Computed values

molybdenum substituted for ruthenium at the coincidence interface of RuAl(110) and oxygen-terminated alpha-quartz SiO2(0001) (area per solute 1.26 nm², supercell with 10:6 surface cells, rotation angle 0°, in-plane strains in SiO2 of 1.1% and -1%) was studied in GGA-PBEsol (remark: not checked against measurements; an idealized interface, with no sites tried inside the SiO2; the partner has distorted; the interface was relaxed in a higher electronic state), where its energy of the solute at its most stable segregation site minus that on a substitutional site in bulk RuAl equals -2.14 eV.
Within RPBE, Ru-site Al at the commensurate RuAl(110)/TaN(0001) heterointerface, with TaN in the WC structure type and Ta-terminated (interface area per antisite atom 1.51 nm², commensurate at 6:10 surface cells, 24.7° twist, TaN strains 1.6% / -0.5%) (remark: not checked against measurements; an idealized interface, with no sites tried inside the TaN) is found to have an energy of the solute at its most stable segregation site minus that on a substitutional site in bulk RuAl of 0.16 eV.